Task: estimate the DD-PBE0 on HSE06 geometries result for a pair made of substitutional N on the O site and substitutional C on the O site in HfO<sub>2</sub> [Pca2<sub>1</sub>] (charge 0, spin 1/2, on the O site with 4 Hf at a mean 2.18 Å and the O site with 4 Hf at a mean 2.18 Å, about C1 symmetry, nucleus: Hf with 6 O at 2.03 to 2.38 Å and 1 C at 2.57 Å, 2.57 Å from the atom with the most spin) (remark: the electron may be partly the host's own; the isotropic part lacks core polarization).
Answer: A<sub>iso</sub>(¹⁷⁷Hf) 35.6 MHz and ¹⁷⁷Hf dipolar HFC A<sub>dip</sub> (A∥ = A<sub>iso</sub> + 2A_dip) 6.54 MHz